DFT results

With PBEsol + Landauer transport, we obtain for the bcc Mo(110) / ThSi2-type LaSi2(100) junction (stacking from bottom to top, 26:3 coincidence cell, strain ≤ 1.4%, close-packed rows rotated by 7° from one crystal to the next) (remark: the same calculation in r2SCAN missed its lab check on sharp joins of pure metals; an idealized interface; a layer is distorted or partly rebuilt; a lower structure may exist) an area-normalized resistance of 2.46 fΩ m², a R̄ (incident from bottom Mo) of 77.9 %, a mean electron reflection probability, upper LaSi2 side of 53.1 % and a Landauer conductance divided by cross-sectional area of 0.2667 ×10¹⁵ S/m².

Calculations on R3m InGaZnO4 with Nb substituted for 6.25% of the In atoms (7.7×10²⁰ cm⁻³) (Ga and Zn in different layers, q = 0 dopant with periodic images, r2SCAN lattice of the undoped host, site point group 3m, no SOC) with TASK on r²SCAN geometries (remark: not checked against measurements; another form is close in energy, and other methods may prefer it; dopant states pin the Fermi level, so the carrier count is an estimate) yield a mean energy of the second-lowest majority-spin Nb d level in the conduction band above the valence band edge of 3.57 eV, an onset of the second-lowest majority-spin Nb d-derived conduction-band level above the VBM of 3.56 eV, a top of the next-to-lowest majority-spin-channel Nb d band inside the conduction band, referenced to the VBM of 3.57 eV, a niobium (Nb) d level filling, second-lowest majority-spin level in the conduction band of 0.0 % and a fraction on the niobium atom of the second-lowest majority-spin Nb d level in the conduction band of 78 %.

With r²SCAN ΔSCF on r²SCAN+rVV10 geometries, we obtain for a Ti atom (in Cl3Ti; bonded to 3 Cl, and to 2 N of the surface) of the adsorbed product of the step N-H* + TiCl4 → N-TiCl3* + HCl on AlN(10-10), with one NH2 on each top Al and one H on each top N (coverage 1.08 per nm²) (remark: not checked against measurements; the product may have lower forms; less sure for a transition metal in a compound) a Ti 2p3/2 binding energy shift relative to Ti bonded to 4 Cl in gas-phase TiCl4 of -5.19 eV, a Ti 2p3/2 initial-state shift vs. Ti bound to 4 Cl in TiCl4(g) of -4.07 eV and a Ti 2p3/2 final-state shift (screening part only) vs. Ti bonded to 4 Cl in TiCl4(g) of -1.12 eV.

With ωB97M-V/C-PCM//B3LYP-D4, we obtain for the aqueous oxidation of the Ge-Ge bond of GeH2(GeH3)-GeH3 (a cluster model of germanium) by HO2⁻ (6 further explicit waters, etchant at 1 mol/L, one-step oxidation) (remark: this method missed its lab check; probably too high, as this functional overestimates saddles with a long O-O bond) a transition-state Gibbs free energy relative to separated reactants, formation of 2 Ge-O bonds with Ge-Ge and O-O cleavage at 25 °C of 122.0 kJ/mol.